DFT results

## tetragonal Ti2CdSi [I4/mmm]
r²SCAN results
formation energy per atom: -0.26 eV per atom

## CdSc2SnO6 [P-6m2]
r²SCAN results
formation energy per atom: -2.44 eV per atom

## orthorhombic HfSn3S4O4 [Cmmm]
r²SCAN results
remark: doubtful: it includes the strain energy of another functional's geometry
formation energy per atom: -1.34 eV per atom

## rhombohedral Y2Sc2InN5 [R3m]
LAK results
remark: doubtful: it includes the strain energy of another functional's geometry
formation energy per atom: -1.55 eV per atom

## tetragonal LaH2 [P4_2/mnm]
PET-OMat-S (machine-learned potential) results
formation energy per atom: -0.41 eV per atom
experiment: LaH2 (Fm-3m): formation enthalpy = -210 kJ/mol

## rhombohedral Sc5Y2N7 [R-3m]
PET-OMat-S (machine-learned potential) results
formation energy per atom: -1.88 eV per atom

## monoclinic Rh3Co2Al5 [C2/m]
PET-OMat-S (machine-learned potential) results
formation energy per atom: -0.87 eV per atom

## InAlO3 [R32]
r²SCAN results
remark: doubtful: it includes the strain energy of another functional's geometry
formation energy per atom: -2.52 eV per atom